Simulation summary

formula	symmetry	case	method	remark	result
Np4SO3	Pm-3m	substitutional tantalum on the neptunium site (Ta(Np)) (next to 4 O and 2 S), dopant: Ta, 12.5%	GGA-PBEsol	-	mean distance from the doped site to its 6 nearest neighbours 2.517 Å; change in volume per atom 0.185 %
Sb4Se3Te3	-	sheet	LDA	doubtful	ionization energy 5.39 eV
(100)-oriented Cd5HgTe6 surface	C2	6.9 Å slab	GGA-PBEsol	-	ionization energy 5.11 eV
HfAgCu	P4/mmm	-	optPBE-vdW	-	volume 17.2 Å³ per atom